Computed values

Formula & Symmetry & System & Method & Remark & Result \\
\hline
uncovered (0001) face of ruthenium & - & surface Ru atom (bonded to 9 Ru, and to O of the adsorbate; 0.1 Å above the adsorbate-free surface's top heavy atom; one of 4 alike) beside reacted O2 (split into 2 × O (on Ru)), at a coverage of 0.99/nm² & RPBE ΔSCF on r2SCAN+rVV10 geometries & other products may be lower & Ru 3d5/2 binding energy (referenced to the Fermi level, calibrated to one measured line) 279.96 eV; Ru 3d5/2 BE shift from the substrate signal -0.04 eV \\
cyclo[CCCH2CHCCHCHCH2] adsorbed on Rh(211) & - & - & rev-vdW-DF2 & - & shortest C–Rh bond length between adsorbate and surface 2.06 Å; shortest H–Rh bond length between adsorbate and surface 1.99 Å; longest intra-adsorbate C-C bond length 1.53 Å; C–H bond distance in the adsorbate 1.15 Å \\
amorphous Si36O75H6 cell representing SiO2 with one OH per six silicon atoms & - & one CO molecule, at one supercell's bottleneck, ringed by 6 Si and 6 O atoms and centred 1.93 Å from the nearest atom of the empty host, with a closest C–O contact of 2.47 Å & r2SCAN+rVV10 & the glass is a bond-switching model & distance covered in the barrier-crossing hop 5.7 Å; greatest start-to-end displacement of an atom of the glass matrix in the activated hop 0.5 Å; energy barrier for that single jump from its higher-energy side at coarser settings 0.99 eV; single-hop migration barrier from the deeper site (coarser settings) 1.63 eV \\
initially bare GaAs(110) surface at HF coverage of 2.2 nm⁻² & - & reaction HF(g) → HF(surface, split or whole), lateral cell area of 1.35 nm² & RPA@PBEsol//r2SCAN+rVV10 & r2SCAN+rVV10 missed its lab check on metals & cumulative average reaction energy up to this coverage, starting from zero -0.84 eV \\
the aqueous oxidation of the Si-Ge bond of SiH(SiH3)2-GeH3 (a cluster model of SiGe) by HO2⁻ & - & 3 further explicit waters, etchant at 1 mol/L, multistep oxidation & ωB97M-V/SMD//B3LYP-D4 & this method missed its lab check; the change with temperature is unreliable; ωB97M-V's barriers for Ge and SiGe are far above those from measured etch rates & overall free-energy barrier ΔG‡ (80 °C, largest climb from the reactants or any earlier minimum) 59.4 kJ mol⁻¹; log10 of the Eyring rate constant per bond (s⁻¹) at 80 °C and 1 M etchant 4.1 \\
antipolar Pbca-HfO2 with 6.25% of the host cations replaced by barium and 3.12% of the oxygen sites left vacant to compensate & - & fully relaxed Hf30Ba2O62 supercell, one special quasi-random structure & DFT (LDA) & not checked against measurements & energy relative to the polar o-phase (Pca2_1) -25.4 meV per formula unit \\
electron-impact ion-pair formation from gas-phase NF2Cl giving NF2⁺ and Cl⁻ & - & - & r2SCAN-D4//ωB97X-D3(BJ) & not checked against measurements & thermochemical onset at 0 K 9.58 eV \\
hydrolytic Si–N scission by the acid H3O⁺(aq) in a Si(NH2)3-NHSi(OH)3 cluster representing silicon nitride & - & extra explicit waters: 3, etchant: 1 M, mechanism: associative & ωB97M-V/SMD//B3LYP-D4 & this method missed its lab check & reactant complex (RC) electronic energy relative to infinitely separated reactants -95.7 kJ mol⁻¹; electronic energy of the first saddle point (Si–O bond formation) measured from the separated reactants -86.3 kJ mol⁻¹; electronic energy of adduct IM1 with respect to the separated reactants -105.3 kJ mol⁻¹; electronic energy change from the isolated reactants to transition state 2 (hydrogen transfer) -92.1 kJ mol⁻¹; ΔE_elec of INT2 (adduct) vs. separated reactants -92.1 kJ mol⁻¹; E(TS3) − E(separated reactants) for the step with 2 H transfers -76.9 kJ mol⁻¹ \\
In4PbBi3 & No. 140 & cell and coordinates from the r²SCAN meta-GGA & hybrid DFT (HSE06) & without dispersion, so weakly bound layers or chains may lie too far apart & (ρ₀λ)_a, constant mean free path 18.3 ×10⁻¹⁶ Ω m²; c-axis ρ₀λ figure of merit in the constant-mean-free-path approximation 56.0 ×10⁻¹⁶ Ω m²; constant-mean-free-path ρλ (harmonic mean over the three principal axes) 23.6 ×10⁻¹⁶ Ω m² \\
gaseous PdMe⁻ & - & anion of: methylpalladium & ωB97M-V//ωB97X-D3(BJ) & - & spin degeneracy of the electronic ground state 1 \\
MoS2/Al2Se3 heterobilayer with polar α-In2Se3-type Al2Se3 & - & 2×2 on √3×√3 cells, rotated by 30°, the polar layer strained to fit & r2SCAN+rVV10 & not checked against measurements & biaxial strain of the α-In2Se3-type Al2Se3 layer -2.3 %; magnitude of the electrostatic potential step across a lone α-In2Se3-type Al2Se3 layer on this lattice 2.014 V; biaxial lattice strain on MoS2 0.00 % \\
Zn and Ti co-doped wurtzite GaN (16.7% and 16.7% of cation sites, respectively) & - & zero stress, single Ga32Zn8Ti8N48 SQS, homogeneous polarization switching via the nonpolar h-BN-like phase & DFT (LDA) & the same calculation in r2SCAN+rVV10 missed its lab check; real films switch at far lower fields & intrinsic coercive field for forward switching, from the steepest slope of the energy path 27.1 MV/cm; intrinsic Ec from the steepest slope of the path (backward) 27.8 MV/cm \\
gaseous NbFCl4 & - & name: tetrachlorofluoroniobium & B2GP-PLYP-D3(BJ)//ωB97X-D3(BJ) & not checked against measurements & vertical ionisation energy (VIE) 11.39 eV; adiabatic ionization potential 10.39 eV; electron affinity (vertical) 2.36 eV; AEA 3.08 eV; anion vertical electron detachment energy (VEDE) 3.33 eV \\
lone potassium adatom on suspended monolayer 1H-TaS2 with a tantalum monovacancy & - & at the saddle point for penetration through the sheet & rev-vdW-DF2 & - & E_def(sheet) 1.05 eV \\
the gas-phase ion-pair formation e⁻ + SeO(OH)2 → Se(OH)2⁺ + O⁻ + e⁻ & - & - & B2GP-PLYP-D3(BJ)//ωB97X-D3(BJ) & not checked against measurements & thermochemical onset at 0 K 11.42 eV \\
product adduct of the vapor-phase abstraction step ReF6 + SiH3 → ReF5 + SiH3F & - & 2S+1 = 3 & ωB97X-D3(BJ) & - & scissile Re–F bond distance 2.17 Å; Re-F Mayer bond order (bond broken by the reaction) 0.26; r(Si–F) for the bond made in the reaction 1.68 Å; Mayer bond order of the Si–F bond formed in the reaction 0.79 \\
transformation of surface-bound Ta(CH3O)2(NH3) into surface-bound Ta(CH3OH)(CH3O)(NH2) on the nitrogen-terminated (10-11) face of epsilon-TaN & - & - & harmonic transition-state theory on rev-vdW-DF2 & this method missed its lab check on barriers & log10(k1/s⁻¹), forward step, T = 200 °C 0.8; log10(k1/s⁻¹), forward step, T = 300 °C 2.8; log10(k1/s⁻¹), forward step, T = 400 °C 4.3; lg(k_rev/s⁻¹) at 300 °C 6.4 \\
pyridine adsorbed on bare β-Mo2N(001) & - & coverage 0.69 per nm², intact & r2SCAN+rVV10 & the surface is metastable, as it has a lower form & shortest bond from adsorbate C to surface Mo 2.24 Å; shortest bond from adsorbate N to surface Mo 2.10 Å; maximum change in C–C bond length upon adsorption 0.089 Å; largest change in C–N bond distance upon adsorption 0.071 Å \\
wurtzite GaN with 8.33% Y on the cation sublattice & - & (0001) thin film, in-plane biaxial strain -3%, one Ga44Y4N48 quasirandom supercell, homogeneous ferroelectric switching along the path through the planar h-BN-like configuration & HSE06 on r2SCAN+rVV10 geometries & not checked against measurements & switching barrier Eb 599.3 meV per formula unit \\
the reaction Ir(hfac)(CO)* → Ir(hfac)* + CO* on Ir(211) & - & hfac: hexafluoroacetylacetonate & harmonic transition-state theory on optB88-vdW//rev-vdW-DF2 & the same calculation in rev-vdW-DF2 missed its lab check on barriers & log10(k1/s⁻¹), forward step, T = 200 °C 11.5; log10(k1/s⁻¹), forward step, T = 300 °C 11.9; log10(k1/s⁻¹), forward step, T = 400 °C 12.2; log10 of the reverse rate coefficient in s⁻¹ per surface site at 300 °C, for unit coverages of the reacting species 8.8 \\
bare Au(111) & - & ordered monolayer of the carboxylic acid C9H18O2 (R-COOH → RCOO* + ½ H2, R = octyl) & r2SCAN+rVV10 on rev-vdW-DF2 geometries & not checked against measurements; without the herringbone reconstruction; a small difference, which magnifies errors & reaction energy per additional molecule as coverage goes from 3.92 to 4.58 nm⁻² (negative if favourable) -0.6 eV; reaction energy per additional molecule as coverage goes from 4.58 to 5.49 nm⁻² (negative if favourable) -1.0 eV \\
the aqueous half-reaction [PtCl2(OH)2(H2O)2] + 2 H⁺ + 2 e⁻ ⇌ [PtCl2(H2O)2] + 2 H2O & - & - & r2SCAN-D4/SMD//B3LYP-D4 with no outer waters & the same calculation in ωB97M-V/SMD missed its lab check; the method's mean absolute error on like measurements is 0.26 V & standard potential E° vs. SHE 0.90 V \\
Li and Zr co-doped wurtzite GaN (2.08% and 4.17% of cation sites, respectively) & - & zero stress, single Ga45Zr2LiN48 SQS, monodomain state & r2SCAN+rVV10 & not checked against measurements & e33 0.96 C/m2; e31 -0.46 C/m2; e15 -0.31 C/m2; piezoelectric modulus e31,f of a laterally clamped film -0.74 C/m2 \\
tungsten disilicide & No. 139 & Al substituting for W at the (110) stacking fault, displacement vector 1/4[1-11] & PBEsol on r2SCAN geometries & not checked against measurements & segregation energy at the site closest to the fault plane (negative = bound) -0.213 eV \\